DFT results

wurtzite Al0.67Sc0.33N(0001) film sandwiched between two Mo(110) electrodes under short-circuit boundary conditions, 8 cation planes thick, ordered alloy with zigzag chains of the rarer cation, bcc Mo strained to fit the film, abrupt single-domain model, with Nb in place of the metal of the electrode's first plane at its top interface, polarized toward the top interface
functional: RPBE on r2SCAN+rVV10 geometries
remark: not checked against measurements
shift in the top-interface electron SBH from the unmodified interface's: -0.06 eV

fluorinated monoclinic ZrO2(-111), with 18.0 F per nm², reaction Zr(HCOO)2* + F* + HCOOH(g) → Zr(HCOO)3* + HF(g) at a top Zr atom (originally bonded to 6 F; already out on the surface, 6.4 Å from its lattice site), in a rebuilt form of the surface, 1.33 nm² cell
functional: ωB97M-V//r2SCAN+rVV10
remark: not checked against measurements; includes a rearrangement of the surface; the surface has many rebuilt forms, and lower ones may exist; the surface is metastable, as it has a lower form
energy change on ligand uptake: -0.03 eV

GaInO4Zn, PKA on the O sublattice, layered structure with Ga/Zn ordering, lattice parameters b < a < c, bonded to 1 Ga and 3 In, 182-atom cell, 0 K, knock-on direction roughly 3° off [010], 43° away from the nearest bond direction, path passing 0.2 Å from the O atom 3.3 Å ahead, one trajectory after a 15.7 eV recoil
functional: r2SCAN molecular dynamics
remark: may be off, as a trajectory didn't conserve energy well
primary knock-on atom (PKA) kinetic energy Ek at a simulation time of 2.45 fs: 15.16 eV
primary knock-on atom (PKA) kinetic energy Ek at a simulation time of 4.09 fs: 14.13 eV
primary knock-on atom (PKA) kinetic energy Ek at a simulation time of 5.74 fs: 12.64 eV
primary knock-on atom (PKA) kinetic energy Ek at a simulation time of 8.33 fs: 10.32 eV
primary knock-on atom (PKA) kinetic energy Ek at a simulation time of 12.17 fs: 8.92 eV
primary knock-on atom (PKA) kinetic energy Ek at a simulation time of 18.64 fs: 6.83 eV

the gas-phase dissociation LaEt2(OH) → LaEt(OH) + C2H5
functional: B2GP-PLYP-D3(BJ)//ωB97X-D3(BJ)
remark: not checked against measurements
dissociation energy at 0 K: 2.51 eV